Compound, Symmetry, System, measured, Functional, Remark, Result
Na2HgF4, C2/m, "(001) surface, 15.3 Å thick layer", -, HSE06 hybrid DFT, -, theoretical band gap 4.37 eV
RuCo2Ni2Al5, Amm2, "(010) surface, 8.0 Å thick layer", -, vdW-DF2, -, E_vac − EF 5.03 eV
In4AlP2Sb3, Cm, "(010) surface, 8.7 Å thick layer", -, r2SCAN+rVV10+SOC, doubtful: it includes the strain energy of another functional's geometry, surface energy σ 0.61 J m-2
MgHg4Se2S2Te, C2, -, -, PBE0, doubtful: it includes the strain energy of another functional's geometry, alloy formation enthalpy from the I-4m2 parent compounds MgHg4S4Te and MgHg4Se4Te -7.821 meV per atom
Ca2HgI4, R-3m, "neutral Hg vacancy, 28-atom cell", -, HSE06 hybrid DFT, -, theoretical widest gap in the density of states around EF 3.976 eV; theoretical ε(lowest unoccupied) − ε(highest occupied) 3.976 eV
CuAuO2, P63/mmc, "substitutional nitrogen impurity at the oxygen site, substitution level 1/16", -, r2SCAN+rVV10, -, mean density of states in a window of roughly ±0.4 eV centred on EF 0.381 states/eV per atom; near-EF spin polarization -3.04 %; net spin magnetisation per cell 11.9 μ_B; largest on-site spin moment 0.907 μ_B
Mg14AlSn, P312, "neutral missing magnesium atom (next to 2 Al and 10 Mg), 48-atom simulation cell, with respect to the elemental phases", -, LAK, doubtful: it includes the strain energy of another functional's geometry, defect formation enthalpy ΔHf 0.81 eV
Y3Rh2In, P4/mmm, "(110) surface, 4.8 Å thick layer", -, DFT (PBEsol), -, E_vac − EF 3.37 eV
chalcopyrite AgGaSe2, -, -, band gap = 1.8 eV, TASK, -, theoretical widest gap in the density of states around EF 1.495 eV; theoretical ε(lowest unoccupied) − ε(highest occupied) 1.495 eV
Co5Cu, P-6m2, "(11-20) surface, 4.9 Å thick layer", -, r2SCAN meta-GGA, -, magnetic moment per atom 1.57 Bohr magnetons per atom
Cu3Ge, P63/mmc, "neutral interstitial nitrogen, calculated in a cell of 24 atoms", -, r2SCAN meta-GGA, -, mean density of states in a window of roughly ±0.4 eV centred on EF 0.280 states/eV per atom
Au5Cu, Cmmm, "(010) surface, 12.2 Å thick layer", -, EAM (force field), -, surface energy σ 1.24 J m-2
HfNb2Si2, P4/mbm, "(100) surface, 13.6 Å film", -, r2SCAN meta-GGA, -, theoretical band gap 0.00 eV
Nb2Ru, P-3m1, "(10-10) surface, 7.8 Å thick layer", -, r2SCAN meta-GGA, -, mean NN distance 2.612 Å; film thickness (nucleus to nucleus) 6.412 Å; shortest interatomic contact 2.472 Å
Ti2Al3, I4/mmm, -, -, PET-OMAD-S (machine-learned potential), -, mean atomic volume 16.2 Å³ per atom
La5Al2Sn, I4/mcm, "neutral missing lanthanum atom (14-fold site), 32-atom simulation cell, with respect to the elemental phases", -, r2SCAN+SOC, -, defect formation enthalpy ΔHf 1.85 eV
Sc3Pt2, P-3m1, "(10-10) surface, 11.8 Å thick layer", -, r2SCAN meta-GGA, -, mean NN distance 2.696 Å; film thickness (nucleus to nucleus) 10.31 Å; shortest interatomic contact 2.635 Å
LiBa3SrBi3O12, R-3m, -, -, HSE06 hybrid DFT, -, CBM effective mass 0.34 m0
double perovskite LiLa2ReO6, -, -, -, HSE06 hybrid DFT, -, theoretical band gap 1.42 eV
Y3NbRu4, P4/mmm, "substitutional cobalt impurity at the ruthenium site (8-fold site), substitution level 1/16", -, r2SCAN meta-GGA, -, unit-cell parameter a 3.297 Å; lattice parameter c 13.58 Å; mean distance between the dopant and its 8 nearest neighbours 2.885 Å; change in average atomic volume -0.320 %
BaIrSnGe, P4/nmm, "(100) surface, 8.4 Å film", -, PET-MAD-S 1.6 (machine-learned potential), -, surface energy σ 0.71 J m-2
RhIn2, P-62m, "(10-10) surface, 19.2 Å film", -, DFT (PBEsol), -, surface energy σ 1.11 J m-2
Y2ScInN4, Pmm2, "neutral Sc-on-Y antisite (site 1 of 2), 32-atom cell", -, DFT-LDA, -, theoretical widest gap in the density of states around EF 0.696 eV; theoretical ε(lowest unoccupied) − ε(highest occupied) 0.696 eV
Ti3Rh3Pt3Cu2Pd, P-1, -, -, HSE06 hybrid DFT, -, mean atomic volume 14.0 Å³ per atom